Calculated properties

amorphous InGaZnO₄ cooled from the melt at 3 K/ps, O atom (bonded to 3 In and 1 Zn at 2.02 to 2.35 Å), melt-quench model no. 1, without defects by LAK on r²SCAN geometries (remark: such values missed their lab check; a learned potential made the glass) -> quadrupole coupling C_Q of ¹⁷O -1.85 MHz